DFT results

crystal; case; theory; remark; isotropic hyperfine interaction with the indium-115 nucleus [MHz]; A_min(¹¹⁵In) (hyperfine principal value of smallest magnitude) [MHz]; second-strongest principal hyperfine coupling to the indium-115 nucleus [MHz]; A_max(¹¹⁵In) (hyperfine principal value of largest magnitude) [MHz]
InGaZnO₄ in a low-density amorphous state at 4.75 g/cm³; "In atom (neighbours O at 2.05, 2.09, 2.10 and 2.11 Å; nearest metal Ga at 2.96 Å; 2.01 Å from the defect) at an O vacancy (charge +1; the missing O was bonded to 3 In; nearest metals In at 1.8 Å, In at 2.0 Å, In at 2.2 Å, Zn at 3.2 Å and Zn at 3.4 Å)"; LAK on r²SCAN geometries; "not checked against measurements; a learned potential made the glass; the isotropic part lacks core polarization; this form is never the stable one in HSE06"; 452; 412; 415; 528